Simulation summary

We ran r2SCAN molecular dynamics on one impact of a neutral 25 eV Xe atom on monoclinic HfO2(-111) after fluorination to a coverage of 18.3 F/nm² (impinging normally, impact parameters 1.14 Å (F, 1.0 Å above the top) and 1.30 Å (Hf, 0.5 Å below the top), slab 0 K) (remark: not checked against measurements; the total energy wasn't well conserved; one trajectory, not a mean) and found that its Xe kinetic energy after reflection is 4.04 eV and its Xe energy retention on reflection is 16.2 %.
When one impact of a neutral 25 eV Xe atom on Mo(110)-(2×1)-O, 0.5 ML O in threefold hollow sites (incident along the normal, on a line that passes 0.97 Å from Mo 0.1 Å below the top and 1.70 Å from Mo at the top, slab at 0 K) is calculated with RPBE molecular dynamics (remark: not checked against measurements; one trajectory, not a mean), the Xe kinetic energy after reflection is 2.63 eV and the Xe energy retention on reflection is 10.5 %.